Calculated properties

Compound	Space group	Case	Theory	Remark	Result	lab value
Zr3In	-	(0001) film, about 10 Å thick, with Pb for the outermost In	PBEsol	-	density of states N(E) averaged over approximately EF ± 0.2 eV 1.270 states/eV per atom	-
Pb4SnS4Se	C2	Sb substituting for Sn, 1 in 5	r2SCAN	-	unit cell dimension a 7.398 Å; length of lattice vector b 21.14 Å; lattice constant c 4.276 Å; average nearest-neighbor distance at the 6-coordinate dopant site 2.860 Å	-
(11-20)-oriented Hf1 P2 Sr1 surface	R3m	11.5 Å thick layer	HISS	-	ionisation energy 3.77 eV	-
Mo1 S8 Ta2 Zr1	Pmm2	-	rVV10	-	density of states N(E) averaged over approximately EF ± 0.4 eV 0.484 states/eV per atom; DOS spin polarization near EF 11.23 %; highest spin magnetic moment among all atomic sites 0.302 μ_B	-
PtHg	P4/mmm	(110) surface, 8.4 Å film	r2SCAN	-	calculated electronic band gap 0.00 eV	-
Pt3CuAl2	P4/mmm	(110) surface, 6.0 Å film	HSE12s+SOC	-	calculated electronic band gap 0.00 eV	-
(110)-oriented Al1 Pt1 Y2 surface	P4/mmm	10.0 Å thick layer	r2SCAN	-	work function 3.53 eV	-
ordered ZnSe0.6Te0.4	R3m	neutral antisite Se on the Te sublattice (site 1 of 2), vs. pure elements, 40 atoms/cell	optB88-vdW	doubtful: it includes the strain energy of another functional's geometry	E_f -0.70 eV	-
Hf3 Ir12 Sc1	P4/mmm	neutral Ir vacancy (site 4 of 5), supercell of 32 atoms	v2-sregTM	-	density of states N(E) averaged over approximately EF ± 0.4 eV 0.818 states/eV per atom	-
Mg2Zr2PdAuIn2	P-4m2	-	PBEsol	-	volume per atom 19.3 Å^3/atom	-
MgHfNiCu	F-43m	-	HSE06	-	calculated electronic band gap 0.00 eV	-
As3 Bi1 Sb4 U4	I-42m	-	PBEsol	-	magnetic moment per atom 0.51 μB/atom	-
InGa6P7	R3	-	GFN1-xTB (tight binding)	-	c44 33.65 GPa; νH 0.275; empirically estimated Vickers hardness 5.701 GPa	-
Cl2 Ni1	P6_3mc	Cl-site S (site 2 of 2), 1 out of 16	LDA	doubtful: it includes the strain energy of another functional's geometry	substitutional energy 1.21 eV	-
Nb1 Ru6 Ti1	P4/mmm	neutral antisite Ru on the Nb sublattice, vs. pure elements, 32 atoms/cell	PET-MAD-S 1.6 (machine-learned potential)	-	E_f 1.25 eV	-
Ag1 Pd1 Pt2 Sc4	R-3m	-	vdW-DF3-opt2	-	density of states N(E) averaged over approximately EF ± 0.4 eV 0.736 states/eV per atom	-
(110)-oriented P2 Sc1 Zr1 surface	P4/mmm	10.5 Å thick layer	HSE06	-	calculated electronic band gap 0.00 eV	-
(110)-oriented Au1 Ba1 Sc1 Te3 surface	Cmcm	8.3 Å thick layer	HSEsol	-	calculated direct band gap 1.878 eV	-
(110)-oriented In2 Pd8 Zn1 surface	C2/m	11.7 Å thick layer	PBEsol	-	surface formation energy 1.72 J/m^2	-
Hf1 Mg1 O3	R-3	-	PBEsol	doubtful	electron effective mass 2.00 m₀	-
Co2Ni5Pt3Cu6	P1	-	HSE06	doubtful: it includes the strain energy of another functional's geometry	enthalpy of formation -0.12 eV/atom	-
(10-10)-oriented C14 Laves phase KNa2 surface	-	6.3 Å thick layer	PBEsol	-	surface formation energy 0.18 J/m^2	-
(100)-oriented Fe1 Pd3 surface	I4/mmm	3.8 Å thick layer	r2SCAN	-	magnetic moment per atom 1.15 μB/atom	-
Co4 In1 O8	F-43m	-	r2SCAN	-	volume per atom 10.4 Å^3/atom	-
cinnabar HgTe	-	Te-site Ge, 8.33% Ge doping	B3LYP	doubtful	calculated largest Eg near the Fermi energy 0.883 eV	undoped HgTe (F-43m): band gap = 0.0 eV (300 K)
Hf2 N4 Nb1 Ti1	R3m	-	MACE-MPA-0 (machine-learned potential)	-	lowest q = 0 optical phonon frequency ν_opt (minus sign if imaginary) 83.59 cm⁻¹	-
Al5 Cr1	C2/c	Cr-site Mn, 1 out of 6	HSE06	doubtful	substitutional energy -3.57 eV	-
Li7VN4	P42/nmc	neutral Li vacancy (next to 4 Li, 4 N and 2 V), 48-atom cell, from the pure elements	HSE06	doubtful: it includes the strain energy of another functional's geometry	E_f 2.92 eV	-
Al3 Ni2 Ru1	P4/mmm	-	BLYP	-	density of states N(E) averaged over approximately EF ± 0.2 eV 0.352 states/eV per atom	-
Bi2 Si1 Ti4	-	(101) film, thickness ≈ 9 Å, indices referred to the ordered cell	HSEsol	-	calculated electronic band gap 0.00 eV	-
Ge1 N1 Sc2	R-3m	neutral Ge vacancy, supercell of 28 atoms	r2SCAN	-	mean outward relaxation of the nearest neighbours around the defect -0.058 Å; maximum host-atom displacement 0.159 Å	-
Cu2 H3 K1 O10 S2	C2/m	neutral O vacancy (site 3 of 4), vs. pure elements, 36 atoms/cell	PBEsol	-	E_f 2.72 eV	-